[r2SCAN meta-GGA] LaZr4Se8 (No. 166), Br_{Se} (3-fold site), substitution level 1/16: mean density of states in a window of roughly ±0.4 eV centred on EF = 0.481 states/eV per atom
[r2SCAN meta-GGA] LaSc5Al4(110) surface (No. 123), slab thickness = 9.5 Å: surface formation energy = 1.3 J m-2
[DFT (PBEsol)] Ca2Cu2Ga(100) surface (No. 71), slab thickness = 8.5 Å (remark: doubtful): mean density of states in a window of roughly ±0.2 eV centred on EF = 0.494 states/eV per atom
[MS-PBEl] LaY3In2, (110) film, about 9 Å thick ({10-10} on the underlying hexagonal axes), with Pb for the outermost In: workfunction = 3.3 eV
[HSE06 hybrid DFT] BaSnF6 (barium hexafluorostannate) (No. 225), Va_{F}^{0}, 32-atom supercell: computed max. energy gap near EF = 3.841 eV, computed E_LUMO − E_HOMO = 1.945 eV, total magnetization of the cell = 1 μ_B, largest single-site spin moment (m_max) = 0.409 μ_B
[SevenNet-l3i5 (machine-learned potential)] MnRu2RhGa2 (No. 12) (remark: not the ground state): formation enthalpy = -0.3 eV atom⁻¹
[vdW-DF-cx] MnPt4Ni5 (No. 83): net spin moment = 0.7 Bohr magnetons per atom
[HSE06 hybrid DFT] Mg2Y3Au3In (No. 38) (remark: doubtful: it includes the strain energy of another functional's geometry): formation enthalpy = -0.8 eV atom⁻¹
[rVV10] Ga4TeS3 (No. 156), As_{Te}, substitution level 1/4 (remark: doubtful): ΔE_sub = 0.2 eV
[optB86b-vdW] InN (F-43m), Br substituting for N, 1 in 16 (remark: doubtful: it includes the strain energy of another functional's geometry): ΔE_sub = 0.9 eV
[DD-r2SCANH] ZnSnO3 (zinc metastannate) (No. 30), Sn_{Zn}^{0}, 40-atom supercell: computed max. energy gap near EF = 2.368 eV, computed E_LUMO − E_HOMO = 0.000 eV [observed: ZnSnO3 (phase not stated): band gap = 3.5 eV (1e+20 carriers per cm³)]
[r2SCAN+SOC] Ag3Cu(110) surface (No. 123), slab thickness = 4.0 Å (remark: doubtful): mean density of states in a window of roughly ±0.2 eV centred on EF = 0.269 states/eV per atom
[HSE06 hybrid DFT] SnGeTe2 (No. 5), Sb_{Sn} (site 2 of 3), substitution level 1/9 (remark: doubtful: it includes the strain energy of another functional's geometry): ΔE_sub = 1.2 eV
[r2SCAN meta-GGA] ZrCoGe(001) surface (No. 62), slab thickness = 7.1 Å: surface formation energy = 2.5 J m-2
[MS0] InGa4AlSb6(010) surface (No. 8), slab thickness = 13.1 Å: ionisation energy = 4.8 eV
[r2SCAN meta-GGA] AgHg2GaTe4 (No. 121), Cu_{Hg}, substitution level 1/8: ΔE_sub = 0.4 eV
[HSEsol] Ca2ZrO4 (Pbam), (010) surface, 9.8 Å film: CBM depth below vacuum = 1.2 eV
[HSE06+D3(BJ)] Ga8TeSe5S2 (No. 1), P_{S} (site 1 of 2), substitution level 1/4: computed max. energy gap near EF = 1.145 eV, computed E_LUMO − E_HOMO = 0.000 eV
[r2SCAN meta-GGA] NiYb (Pnma), (010) surface, 9.7 Å film: surface formation energy = 1.2 J m-2
[r2SCAN+D3(BJ)-ATM] Pd3V2S8 (No. 164), atomically thin sheet, 1-layer slab: ionisation energy = 7.2 eV
[optB88-vdW] Ta8Ni (I4/mmm), (110) surface, 20.2 Å film: computed energy band gap = 0.0 eV
[HISS] Zr5TaZn4(110) surface (No. 123), slab thickness = 7.1 Å: workfunction = 4.2 eV
[HSE06 hybrid DFT] CrSeBr (chromium selenide bromide) (No. 156): computed max. energy gap near EF = 1.997 eV, computed E_LUMO − E_HOMO = 1.997 eV, largest single-site spin moment (m_max) = 3.213 μ_B
[DFT-LDA] K2CuCoH6, (11-20) film, about 11 Å thick (on the ordered crystal's own axes), with F for the outermost H: ionisation energy = 4.5 eV
[HSE06 hybrid DFT] LaPd4Sn6 (No. 121) (remark: doubtful: it includes the strain energy of another functional's geometry): formation enthalpy = -0.6 eV atom⁻¹
[DFT-LDA] Rb2PdI6 (rubidium hexaiodopalladate) (No. 87), (101)-oriented surface, slab thickness = 19.0 Å: computed direct gap Eg,dir = 0.240 eV
[MACE-MPA-0 (machine-learned potential)] Ba3EuTi4O10 (I4/mmm): transverse sound velocity vt of the polycrystalline aggregate = 3.188 km/s, elastic-constant Debye temperature TD = 431.4 K
[HSE06 hybrid DFT] Y8BTe4S3 (No. 166), Va_{Y}^{0} (6-fold site), supercell size: 32 atoms, reference: pure elements (remark: doubtful: it includes the strain energy of another functional's geometry): E_f = 2.7 eV
[SevenNet-l3i5 (machine-learned potential)] SrY2S3 (No. 164): mean atomic volume = 23 Å^3/atom
[DFT (PBEsol)] MgHfZn(100) surface (No. 129), slab thickness = 8.0 Å: mean density of states in a window of roughly ±0.2 eV centred on EF = 0.716 states/eV per atom
[r2SCAN meta-GGA] Ti2IrCo2PtAl2 (No. 115): formation enthalpy = -0.9 eV atom⁻¹
[mBEEF] Sc3FeSi3 (No. 12), Co_{Fe}, substitution level 1/6: mean density of states in a window of roughly ±0.4 eV centred on EF = 0.568 states/eV per atom